Simulation summary

## tetragonal Tl5AuCl4 [I4/m]
r2SCAN+rVV10 shifted to the HSE06 gap results
optical absorption coefficient for vertical transitions at a wavelength of 589 nm: 8.3 per μm

## monoclinic Ag3TiF9 [Cc]
r2SCAN shifted to the HSE06 gap results
optical absorption coefficient for vertical transitions at a wavelength of 589 nm: 13 per μm